Computed values

1. monoclinic hafnia, nitrogen-on-oxygen substitution next to the copper interstitial, charge +1, spin 1/2, on the O site with 3 Hf at a mean 2.08 Å, about C1 symmetry, nucleus: Hf with 6 O at 2.03 to 2.31 Å and 1 N at 2.09 Å, 3.19 Å from the atom with the most spin: hybrid DFT (HSE06) (remark: hardly checked against measurements for such a metal; the isotropic part lacks core polarization) ¹⁷⁷Hf Fermi contact hyperfine interaction -5.23 MHz, ¹⁷⁷Hf anisotropic hyperfine parameter b (A∥ = a + 2b) 0.32 MHz
2. α-cristobalite SiO2(101) with 4.9 single silanols per nm², O atom (in C4H10InO3; bonded to O and In; accepting an H bond from O) of the adsorbed product of the step O-InEt2* + O3 → O-InEt(OOOEt)* (earlier: InEt3 binds at O-H and loses Et as C2H6), coverage 0.61 per nm²: r2SCAN ΔSCF on r2SCAN+rVV10 geometries (remark: not checked against measurements; the product may have lower forms) O 1s binding energy shift relative to O bonded to O in gas-phase O3 -3.97 eV, O 1s BE shift due to initial-state effects (reference: O attached to one O in an isolated O3 molecule) -1.94 eV, screening contribution to the O 1s binding energy shift vs. O bonded to O in gaseous O3 -2.03 eV